gaseous RhCl4, name: rhodium tetrachloride
functional: ωB97M-V//ωB97X-D3(BJ)
remark: not checked against measurements
adiabatic ionization energy: 9.99 eV
vertical electron affinity EA_v: 4.26 eV
AEA: 4.90 eV
E(neutral) − E(anion) at the anion's equilibrium geometry: 5.41 eV

gaseous TaI5, name: tantalum pentaiodide
functional: B2GP-PLYP-D3(BJ)//ωB97X-D3(BJ)
remark: not checked against measurements
ionization energy (adiabatic, cation rearranged): 8.09 eV
AEA: 2.80 eV

gaseous Ge(SiCl3)Cl3, name: trichloro(trichlorosilyl)germane
functional: ωB97M-V//ωB97X-D3(BJ)
remark: not checked against measurements
adiabatic ionization energy: 9.96 eV
vertical electron affinity EA_v: 0.32 eV
AEA: 1.85 eV
E(neutral) − E(anion) at the anion's equilibrium geometry: 3.70 eV

gaseous SiHClI, name: chloroiodosilyl radical
functional: ωB97M-V//ωB97X-D3(BJ)
adiabatic ionization energy: 7.49 eV